formula	space group	system	method	remark	result
Al$_2$O$_3$/4H-SiC(0001) interface	-	O atom (bonded to 1 C at 1.46 Å and 2 Al at 1.88 to 1.90 Å; 0.4 Å into the amorphous Al2O3 from the interface at the C face (000-1) of 4H-SiC) in a stack	hybrid DFT (HSE06)	one small model of the interface	net charge on O from ground-state IAO population analysis -0.62 e
wurtzite Al$_{0.67}$Sc$_{0.33}$N alloyed with Zn at 4.17% of the metal sites and O at 4.17% of the non-metal sites	-	zero pressure, one Al$_{30}$Sc$_{16}$Zn$_2$N$_{46}$O$_2$ SQS	DFT (r2SCAN)	the same calculation in r2SCAN+rVV10 missed its lab check	k_t² 23.8 %
NiSi	Pnma, no. 62	Si randomly substituted for Ni, concentration 6% on the nickel sublattice, 3.1 per 100 sites overall	r²SCAN on PBEsol geometries	a cell changed shape, which a film might not allow	approximate percentage of the projected density of states at E$_F$ on Ni atoms 78 %; approximate percentage of the projected density of states at E$_F$ on Si atoms 22 %
ring opening of cyclic C6* to a C6* chain on the Rh(211) surface	-	chain-C6: a chain of bare carbon atoms, ring-C6: a ring of bare carbon atoms	r²SCAN+rVV10//rev-vdW-DF2	the same calculation in rev-vdW-DF2 missed its lab check; the slab's lower magnetic state isn't used	activation energy from the adsorbed reactant 0.68 eV
scission of the B–O bond in the borosilicate glass model cluster B(OH)$_2$-OSi(OH)$_3$ by aqueous H$_2$PO$_4$⁻	-	3 additional explicit water molecules, 1 M etchant, associative mechanism	LC-ωPBE-D3(BJ)/SMD//B3LYP-D4	this method missed its lab check; the change with temperature is unreliable	log10 of the per-bond transition state theory rate in s⁻¹ at 80 °C in 1 M etchant 6.2; log10 of the per-bond transition state theory rate in s⁻¹ at 160 °C in 1 M etchant 5.5
pristine RuAl (110) facet	-	surface Ru atom (bonded to 6 Al and 4 Ru, and to Cl of the adsorbate; 0.1 Å above the adsorbate-free surface's top heavy atom; one of 2 alike) beside reacted AlCl3 (split into AlCl2 (on Ru) and Cl (on Al and Ru)), surface coverage 1.00 nm⁻²	RPBE ΔSCF on r²SCAN+rVV10 geometries	its lab check passed, but had no case like this; other products may be lower	Ru 3d5/2 core-level shift with respect to the substrate line -0.05 eV
cleavage of the NbCl$_4$–NCO bond in gas-phase NbCl$_4$(NCO)	-	-	r²SCAN-D4//ωB97X-D3(BJ)	not checked against measurements	energy required to break the bond at T = 0 K 3.31 eV
monoclinic P21/c Hf$_{0.5}$Zr$_{0.5}$O$_2$ with 18.8% cation-site Cr doping and 4.69% of O sites vacant for charge compensation	-	zero pressure, one Hf$_{13}$Zr$_{13}$Cr$_6$O$_{61}$ SQS	r²SCAN+rVV10	the atoms moved further after the cell was relaxed, which leaves some stress	mean Born effective charge on Cr atoms 3.32 e; mean Born effective charge on Hf atoms 5.17 e; mean Born effective charge on Zr atoms 5.23 e; mean Born effective charge on O atoms -2.54 e
bixbyite Sc$_2$O$_3$	-	arsenic at the oxygen position	G0W0@r²SCAN + r²SCAN relaxation energies	the host's gap may be too narrow; not converged with the cell's size; not checked against measurements	trap level E$_t$ − E$_v$ (3+/1+) 2.90 eV; trap level E$_t$ − E$_v$ (1+/1-) 3.84 eV
gaseous Fe(CO)4	-	name: tetracarbonyliron	binary-encounter-Bethe (BEB) theory on Hartree-Fock orbitals with an ωB97M-V threshold	not checked against measurements; Hartree-Fock's electronic state may differ from DFT's; a ground state's spin is unsure	total ionisation cross section σ$_{ion}$ for 8 eV electrons 0.0155 Å²; total ionisation cross section σ$_{ion}$ for 10 eV electrons 0.335 Å²; total ionisation cross section σ$_{ion}$ for 12 eV electrons 0.677 Å²; total ionisation cross section σ$_{ion}$ for 15 eV electrons 1.18 Å²; total ionisation cross section σ$_{ion}$ for 20 eV electrons 2.59 Å²; total ionisation cross section σ$_{ion}$ for 30 eV electrons 6.41 Å²
gaseous RhCl(CO)	-	-	ωB97X-D3(BJ)	-	dipole moment μ 4.34 D
β-Ga$_2$O$_3$	C2/m, no. 12	complex of carbon at the oxygen position and carbon at the oxygen position, charge -1, at a 3-fold site of O, Ci but nearly C2h symmetry	DFT (r2SCAN)	-	C-C bond distance at the defect site 1.469 Å; net integrated spin magnetization 1 μ_B
B-Nb2O5	C2/c	Cr on Nb's site, with the pure elements as reservoirs	r²SCAN with HSE06 band edges	not checked against measurements	formation energy ΔE$_f$ with the Fermi level at the center of the bandgap 4.46 eV; favoured charge state with the Fermi energy at the middle of the band gap 0.00 e
AuAl$_2$	Fm-3m, no. 225	ideal stoichiometry	r²SCAN + transition-state theory with r²SCAN vibrations	this method missed its lab check on diffusion in compounds; a lower path may exist	activation energy for net-transport (not tracer) diffusion of Al at 300 °C 2.66 eV; base-10 logarithm of the net-transport diffusion coefficient of aluminum, as distinct from its tracer value, in cm²/s at 100 °C -36.3; base-10 logarithm of the net-transport diffusion coefficient of aluminum, as distinct from its tracer value, in cm²/s at 300 °C -23.8; base-10 logarithm of the net-transport diffusion coefficient of aluminum, as distinct from its tracer value, in cm²/s at 400 °C -20.3; pre-exponential factor of the net-transport (not tracer) diffusion coefficient of Al 0.4 cm²/s; diffusion activation volume of Al, net mass transport rather than tracer 1.01 atomic volumes
CF$_2$CFO⁻ + CF$_3$ dissociation channel of gas-phase C$_2$F$_5$COF⁻	-	parent molecule: pentafluoropropionyl fluoride	ωB97M-V//ωB97X-D3(BJ)	not checked against measurements	E$_{diss}$ at 0 K 2.24 eV
tetragonal (P42/nmc) Hf0.5Zr0.5O2 with Si on 12.5% of the cation sites	-	stress-free, one quasi-random Hf14Zr14Si4O64 cell	r²SCAN+rVV10	the tetragonal cell is distorted, and is tetragonal only on average; the cell is held, and may deform if free	mean Born effective charge on Si atoms 3.87 e; mean Born effective charge on Hf atoms 5.20 e; mean Born effective charge on Zr atoms 5.32 e; mean Born effective charge on O atoms -2.54 e
Mo(110) with Ru in a quarter of its top layer	-	-	r²SCAN+rVV10	the added element's arrangement is assumed	work function Φ 4.70 eV
gas-phase silylation Ir(C2H4)2Cp + SiH4 → Ir(C2H4)2(SiH3) + CpH	-	-	PBE0-D3(BJ)//ωB97X-D3(BJ)	not checked against measurements	relative enthalpy ΔH of the singlet TS in step 1 of 2 at 298 K (separated reactants as zero) 96.9 kJ/mol
gas-phase reaction AlMe2(OiPr) + NH3 → AlMe2(NH2) + iPrOH	-	-	transition-state theory on CCSD(T)//PBE0-D3(BJ)	not checked against measurements; the saddle lies below the separated products; the reactants first form a complex; the barrier from the reactants' complex may be much higher	lg(k′/s⁻¹) at 200 °C and 100 Pa coreactant partial pressure, pseudo-first-order 3.0; lg(k′/s⁻¹) at 300 °C and 100 Pa coreactant partial pressure, pseudo-first-order 3.8; lg(k′/s⁻¹) at 400 °C and 100 Pa coreactant partial pressure, pseudo-first-order 3.6
gaseous HfCl4(OH2)	-	name: aquatetrachlorohafnium	ωB97X-D3(BJ)	-	energy of zero-point vibrations 0.813 eV; ω$_{min}$ (harmonic) 59 cm-1; highest harmonic frequency ω$_{max}$ 3904 cm-1
YPdGa2	Cmcm	r2SCAN structure, axes a < c < b	r²SCAN + spin-orbit coupling + Boltzmann transport with a constant mean free path	the same calculation in r2SCAN missed its lab check	ordinary Hall coefficient for B ∥ a and ω$_{cτ}$ ≪ 1 at 295 K (R$_H$ < 0 for electrons) 3.24 ×10⁻¹⁰ m³/C; ordinary low-field Hall coefficient R$_H$ for B ∥ b at 295 K (negative for electrons) 5.72 ×10⁻¹⁰ m³/C; low-field ordinary Hall coeff. (295 K, B ∥ c, n-type negative) 3.59 ×10⁻¹⁰ m³/C; orientation-averaged normal Hall coefficient at 295 K (low field, negative for n-type conduction) 4.19 ×10⁻¹⁰ m³/C
Mn_4/c-TaN(100) (clean surface, distorted cubic substrate)	-	unreacted with the surface	DFT (PBEsol)	the same calculation in r2SCAN+rVV10 missed its lab check; rests on an intact structure that is metastable against reacting with the surface; a soft, vacancy-free slab, unlike the real crystal	energy of the heaped or upright form less the flat-lying form 0.65 eV
Ruddlesden-Popper Sr2TiO4 with 1 Hf for Ti in 4 formula units	-	stress-free, space group P4/m, the ideal Ruddlesden-Popper cell's axes a ≤ b, single domain at 0 K and fixed strain	DFT (PBEsol)	the same calculation in r2SCAN+rVV10 missed its lab check	mean static relative permittivity 88.2; static κ along the a axis 123; static κ along the b axis 123; c-axis static dielectric constant 19.3
amorphous InGaZnO4 of low density (5.24 g/cm³)	-	Zn atom (neighbours O at 1.96, 1.96 and 2.08 Å; nearest metal Zn at 2.89 Å; 1.95 Å from the defect) at an O vacancy holding one H (charge 0; as H on metal; the missing O was bonded to 1 Ga and 2 Zn; nearest metals Ga at 1.8 Å, Zn at 1.9 Å, Zn at 2.1 Å, Zn at 2.8 Å and Zn at 3.8 Å)	DFT (r2SCAN)	not checked against measurements; a learned potential made the glass; it may ionize in a larger cell; the isotropic part lacks core polarization; this form is never the stable one in HSE06	a$_{iso}$(⁶⁷Zn) 257 MHz; principal ⁶⁷Zn hyperfine coupling constant of smallest magnitude 249 MHz; intermediate-magnitude ⁶⁷Zn A-tensor principal component 251 MHz; ⁶⁷Zn hyperfine tensor eigenvalue of greatest magnitude 272 MHz
4H-SiC	-	complex of a hydrogen interstitial defect and a silicon vacancy, 4H polytype, charge -2, spin 1/2, on the quasi-cubic site of Si, about C1 symmetry, nucleus: Si with 4 C at 1.83 to 1.90 Å, 1.83 Å from the atom with the most spin, the lower in isotropic coupling's size of 2 such	hybrid DFT (HSE06)	the isotropic part lacks core polarization	²⁹Si principal hyperfine coupling constant (smallest in magnitude) 30.8 MHz; intermediate-magnitude principal value of the ²⁹Si hyperfine tensor 31.4 MHz; silicon-29 hyperfine interaction along the principal axis of strongest coupling 33.7 MHz
zircon-type HfSiO$_4$	-	oxygen vacancy, charge 0, atom: Si with 3 O at 1.68 Å, 1.4 Å from the defect	DFT (r2SCAN)	the vacancy's electrons may be shared out unevenly	Si Bader charge q (ground state) 1.89 e; defect-induced change in the Bader charge on silicon -1.30 e
bare (0001)-oriented slab of hexagonal La$_2$O$_3$	-	C atom (in C2H6N; bonded to 3 H and N) of the adsorbed product of the step SiMe3(NMe2) → SiMe3* + NMe2*, surface coverage 0.83 nm⁻²	r²SCAN ΔSCF on r²SCAN+rVV10 geometries	not checked against measurements; the product may have lower forms; a little less sure, as it converged slowly	XPS chemical shift of C 1s with respect to C bonded to 3 H and one N in gaseous (dimethylamino)trimethylsilane -1.45 eV; screening part of the carbon 1s core-level shift measured from C with 3 H and one N as bonded neighbours in SiMe3(NMe2) vapour -1.32 eV
cleavage of the Ga–P bond by aqueous OH⁻ in the Ga(OH)$_2$(H$_2$O)-PH$_2$ cluster model of GaP	-	1 further explicit water, etchant at 1 mol/L, hydrolysis	ωB97M-V/SMD//B3LYP-D4	this method missed its lab check; the metal has fewer neighbors than in many solids, so may react far more easily than its film; the metal may hold too few waters; with so few waters the separated reactants lie too high, so the etchant seems too reactive; ωB97M-V's barriers on metals are below measured ones	maximum Gibbs energy rise from the reactants or any minimum to a later transition state at 25 °C 99.4 kJ/mol; log10 of the per-bond transition state theory rate in s⁻¹ at 25 °C in 1 M etchant -4.6
amorphous indium gallium zinc oxide with an atomic ratio of In:Ga:Zn = 1:1:2	-	O atom (neighbours Ga at 1.82 Å (which has 3 O), Zn at 1.96 Å (4 O), In at 2.02 Å (4 O); 2.8 Å from the defect) at an O vacancy holding one H (charge 0; as H on metal; the missing O was bonded to 2 Ga and 1 Zn; nearest metals Ga at 1.9 Å, Zn at 2.5 Å, Ga at 2.7 Å, Zn at 3.1 Å and Zn at 3.2 Å)	DFT (r2SCAN)	not checked against measurements; a learned potential made the glass; this form is never the stable one in HSE06	¹⁷O Fermi contact term -44.1 MHz; smallest-magnitude ¹⁷O A-tensor principal component -33.6 MHz; intermediate-magnitude principal value of the ¹⁷O hyperfine tensor -34.3 MHz; principal ¹⁷O hyperfine coupling constant of largest magnitude -64.5 MHz
the gas-phase reaction InH2(NHtBu) → InH2 + NHtBu	-	-	CCSD(T)//PBE0-D3(BJ)	not checked against measurements	enthalpy of bond dissociation at 298 K 303.7 kJ/mol
gaseous In(vinyl)3	-	name: trivinylindium	binary-encounter-Bethe (BEB) theory on Hartree-Fock orbitals with an ωB97M-V threshold	not checked against measurements	Maxwellian EII rate coefficient at kT_e = 2 eV 7.4e-16 m³/s; Maxwellian EII rate coefficient at kT_e = 3 eV 5.2e-15 m³/s; Maxwellian EII rate coefficient at kT_e = 5 eV 3e-14 m³/s; Maxwellian EII rate coefficient at kT_e = 10 eV 1.4e-13 m³/s
NH$_3$* → NH$_2$* + H* on Cp-precovered Ru(0001) (1.3 Cp/nm²)	-	slab cell with a surface area of 1.59 nm²	r²SCAN+rVV10//rev-vdW-DF2	the same calculation in rev-vdW-DF2 missed its lab check on clean surfaces' barriers; any barrier to entering the layer is left out	transition-state energy referenced to the vapor-phase reactant 0.10 eV